Calculated properties

At the rev-vdW-DF2 level, BH3 adsorbed on Mo(321) with an F precoverage of 10.8 nm⁻² (surface cell area 1.11 nm²) (remark: the layer rearranges into a higher form than its reference, and a lower one may exist) shows a net Bader charge on the adsorbate of -0.61 e, a work function change on adsorption of 0.39 eV and a highest harmonic wavenumber of the adsorbate of 2495 cm-1.
At the rev-vdW-DF2 level, Al(N(CH3)2)(iPr-amd) adsorbed on Al/Cu-terminated θ-CuAl2(101) (iPr-amd: N,N'-diisopropylacetamidinate) shows a net Bader charge on the adsorbate of 0.36 e, a work function change on adsorption (one adsorbate per 1.88 nm²) of -1.13 eV and a highest harmonic wavenumber of the adsorbate of 3073 cm-1.